Simulation summary

With r2SCAN+rVV10 shifted to the HSE06 gap, we obtain for C18H15AgN4O4 (space group P-1) a n(589 nm) at 36° from the b axis of 1.60, a refractive index for 589 nm light polarised at an angle of 29° to the a-axis of 1.91 and a refractive index at 589 nm at 38° to the c axis of 1.97.

Calculations on ScAsS (space group P4/nmm) with r2SCAN yield an EFG tensor eigenvalue Vzz for As of -26.2 ×10²¹ V/m², an EFG asymmetry (As) of 0.00, a magnitude of e²qQ/h at the As site of 197 MHz, a highest ν_NQR(As) of 98.7 MHz, an EFG tensor eigenvalue Vzz for S of -2.75 ×10²¹ V/m² and an EFG asymmetry (S) of 0.00.